[the RPA on formation and cohesion (on r2SCAN's orbitals)] IrSn2 in Fm-3m (remark: from white Sn): energy of formation from the elements within the RPA = -0.358 eV/atom
[the RPA on formation and cohesion (on r2SCAN's orbitals)] Cu3Au-type Pt3In (remark: from fcc In): energy of formation from the elements within the RPA = -0.445 eV/atom
[the RPA on formation and cohesion (on r2SCAN's orbitals)] Ca5Al2 in R-3m: energy of formation from the elements within the RPA = -0.15 eV/atom, RPA cohesive energy = 2.18 eV/atom
[the RPA on formation and cohesion (on r2SCAN's orbitals)] ThAlSi2 in P-3m1: energy of formation from the elements within the RPA = -0.39 eV/atom
[the RPA on formation and cohesion (on r2SCAN's orbitals)] PbFCl-type barium hydride bromide: energy of formation from the elements within the RPA = -1.68 eV/atom, RPA cohesive energy = 3.44 eV/atom
[the RPA on formation and cohesion (on r2SCAN's orbitals)] HfV2H4 in I4_1/a: energy of formation from the elements within the RPA = -0.27 eV/atom
[the RPA on formation and cohesion (on r2SCAN's orbitals)] Ag2GaBS4 in I-4: energy of formation from the elements within the RPA = -0.50 eV/atom, RPA cohesive energy = 3.59 eV/atom
[the RPA on formation and cohesion (on r2SCAN's orbitals)] ilmenite-type manganese metastannate (remark: from α-Mn, white Sn and O2 molecules): energy of formation from the elements within the RPA = -1.981 eV/atom